{"compound": "(1 1 0) Fe2Ir surface", "space_group": "C2/m", "system": "10.5 Å thin film", "method": "HSE", "vacuum work function [eV]": 4.2}
{"compound": "Zr4Co", "space_group": "Ibam", "system": "(010) surface, 12.6 Å film", "method": "GGA-PBEsol", "vacuum work function [eV]": 3.5}
{"compound": "(1 1 0) Ca2PtAu surface", "space_group": "P4/mmm", "system": "5.0 Å thin film", "method": "r2SCAN+SOC", "vacuum work function [eV]": 2.7}
{"compound": "(11-20) MgHf2C surface", "space_group": "R-3m", "system": "6.5 Å thin film", "method": "TM", "vacuum work function [eV]": 3.4}
{"compound": "Y2Pt4InAl", "system": "(10-10) film, about 8 Å thick", "method": "HSE", "vacuum work function [eV]": 3.8}
{"compound": "TiSnSe4", "space_group": "C2/m", "system": "2D sheet, 2L", "method": "HSE12", "vacuum work function [eV]": 6.2}
{"compound": "(11-20) Ti10Sn7 surface", "space_group": "P-31m", "system": "8.1 Å thin film", "method": "HISS", "vacuum work function [eV]": 4.1}
{"compound": "(0 0 1) CoAl surface", "space_group": "P213", "system": "4.5 Å thin film", "method": "r²SCAN", "vacuum work function [eV]": 4.1}
{"compound": "CoPt4Ni4", "space_group": "I4/mmm", "system": "(100) surface, 4.0 Å film", "method": "HSE", "remark": "doubtful", "vacuum work function [eV]": 4.4}
{"compound": "V2CoPd", "space_group": "P4/mmm", "system": "(110) surface, 3.7 Å film", "method": "GGA-PBEsol", "vacuum work function [eV]": 4.5}
{"compound": "(11-20) Ba3Au surface", "space_group": "R-3m", "system": "13.8 Å thin film", "method": "MVS", "vacuum work function [eV]": 2.4}
{"compound": "(10-10) Ti3Rh4Au surface", "space_group": "R-3m", "system": "3.8 Å thin film", "method": "GGA-PBEsol", "vacuum work function [eV]": 4.3}
{"compound": "(0 0 1) ZrCo4Ge6 surface", "space_group": "I-42m", "system": "12.8 Å thin film", "method": "r²SCAN", "vacuum work function [eV]": 5.1}
{"compound": "(0 0 1) FePSe surface", "space_group": "P21/c", "system": "7.9 Å thin film", "method": "HISS", "vacuum work function [eV]": 5.0}
{"compound": "YbAu2Si2", "system": "(100) surface slab, ≈11-Å-thick layer", "method": "HSE", "vacuum work function [eV]": 4.5}
{"compound": "(1 0 1) Sc5RhAg4 surface", "space_group": "P4/mmm", "system": "9.7 Å thin film", "method": "optB88-vdW", "vacuum work function [eV]": 3.7}
{"compound": "Al", "system": "(001) surface slab, ≈12 Å thick, Al → Nb substitution at the outermost Al sites", "method": "GGA-PBEsol", "vacuum work function [eV]": 5.1}
{"compound": "Ag5In2Sn2", "space_group": "P-1", "system": "(001) surface, 11.2 Å film", "method": "r²SCAN", "vacuum work function [eV]": 4.0}
{"compound": "(10-10) Hf2NbC3 surface", "space_group": "P-3m1", "system": "8.4 Å thin film", "method": "vdW-DF3-opt2", "vacuum work function [eV]": 4.0}
{"compound": "(1 0 0) Fe2Co3Ni2 surface", "space_group": "C2/m", "system": "11.5 Å thin film", "method": "GGA-PBEsol", "vacuum work function [eV]": 4.3}
{"compound": "(0 0 1) Ta2RuPt surface", "space_group": "C2/m", "system": "4.8 Å thin film", "method": "BEEF-vdW", "vacuum work function [eV]": 5.1}
{"compound": "(1 0 1) Zr8Au surface", "space_group": "I4/mmm", "system": "11.6 Å thin film", "method": "rev-vdW-DF2", "vacuum work function [eV]": 3.7}
{"compound": "(1 0 0) Zr3CP surface", "space_group": "Cmcm", "system": "6.9 Å thin film", "method": "r²SCAN", "vacuum work function [eV]": 3.2}
{"compound": "Ta2VFe", "space_group": "Fm-3m", "system": "(110) surface, 8.7 Å film", "method": "MS0", "vacuum work function [eV]": 4.6}